Computed values

At the r2SCAN ΔSCF on r2SCAN+rVV10 geometries level, a surface Ni atom (bonded to 5 Si, and to Cl and Ti of the adsorbate; 0.3 Å above the adsorbate-free surface's top heavy atom) beside reacted TiCl4 (split into Cl3Ti (on Ni and Si) and Cl (on Si)) on clean NiSi(010) surface (indexed in Pnma with b as the shortest axis) (coverage 0.89 per nm²) (remark: its lab check passed, but had no case like this; the thin slab distorts; the surface is metastable, as it has a lower form; its calibration, in a metal, may not carry over; other products may be lower) shows a BE(Ni 2p3/2) relative to the Fermi edge with single-line experimental calibration of 852.77 eV.